Within r2SCAN+rVV10, a single W adatom on Cu(110) under 1.5% of biaxial compression is found to have a distance to the nearest Cu atom (at the easiest hop's saddle) of 2.43 Å, a height above the clean surface's outermost atom (at the easiest hop's saddle) of 1.07 Å, a Bader charge (at the easiest hop's saddle) of 0.31 e and a magnitude of its Hirshfeld spin moment (at the easiest hop's saddle) of 2.40 μB.